SevenNet-0 (machine-learned potential) gives Ga3PAs2 (P3m1, #156) ((0001) biaxial strain, ε = +0.75%) an E_strain of 0.933 meV atom⁻¹ and an average in-plane stress (σ_xx + σ_yy)/2 (tensile > 0) of 0.871 GPa.

PET-OMat-S (machine-learned potential) predicts that Ga2TeS (Ima2) (+0.75% biaxial strain in the (001) plane) has an E_strain of 0.290 meV atom⁻¹ and an average in-plane stress (σ_xx + σ_yy)/2 (tensile > 0) of 0.185 GPa.

LDA predicts that SrTaNb2O6 (Amm2, #38) (+0.8% strain applied along the [001] axis) has an average DOS within approximately ±0.2 eV of the Fermi level of 0.311 states/eV per atom, an E_strain of 0.616 meV atom⁻¹ and a uniaxial stress (tension positive) of 2.290 GPa.

optB88-vdW gives CaGa2 (P63/mmc) (+2% biaxial strain in the (0001) plane) an average DOS within approximately ±0.2 eV of the Fermi level of 0.134 states/eV per atom, an E_strain of 6.188 meV atom⁻¹ and an average in-plane stress (σ_xx + σ_yy)/2 (tensile > 0) of 2.218 GPa.

HSE06@PBE predicts that a 2D slab of BiSbS3 (in the BiSbSe3 lattice) has a theoretical VBM–CBM gap of 1.1 eV.

LAK gives ordered Mg0.75Zn0.25S (Pm-3m, #221) a theoretical lowest direct band-gap energy E_dir of 1.210 eV.

PBEsol predicts that TaNb2VO10 (Pm) (-1% uniaxial strain along [100]) has a cell volume per atom of 13 A^3/atom.

PBEsol gives Pt3Ni3GeSi2 (Pm) a ρ_calc of 12.64 g/cc, a mean distance to the closest neighbouring atom of 2.342 Å, a lattice parameter a of 6.186 Å, a lattice constant b of 3.474 Å, a lattice parameter c of 6.231 Å and an angle β between the conventional lattice vectors a and c of 119.1 degrees.

PET-OMat-S (machine-learned potential) gives Co2PtNiSi4 (Pm, #6) (at 6 gigapascals) a cell volume per atom of 12 A^3/atom.

PBE gives InBSb2 (P-4m2) a lowest optical-branch frequency at the BZ center (negative for an imaginary mode) of 41.94 cm^-1.

r²SCAN gives Hf3SnO8 (Amm2, #38) an electron effective mass of 0.55 m_e.

PET-OMAD-S (machine-learned potential) predicts that Ga3PBiSb (P3m1, #156) has a shear modulus (VRH average) of 24.26 GPa, a VRH-averaged elastic modulus E of 62.84 GPa, a C11 of 85.57 GPa, a C12 of 35.13 GPa, a C13 of 29.57 GPa and a C33 of 101.5 GPa.

rev-vdW-DF2 predicts that FeCoPtNi (Pmmm) has an average DOS within approximately ±0.2 eV of the Fermi level of 0.704 states/eV per atom, a spin polarization P close to the Fermi level of -39.07 % and a maximum site-projected spin moment of 2.827 Bohr magnetons.

MACE-MPA-0 (machine-learned potential) gives ordered Ge0.25Si0.75 (R3m, #160) a cell volume per atom of 21 A^3/atom.

PBE gives Ta6Mo (C2/m, #12) an average DOS within approximately ±0.2 eV of the Fermi level of 1.081 states/eV per atom.

PBE gives ZrTaSi2 (Pmmn, #59) a formation energy per atom of -0.4 eV atom⁻¹.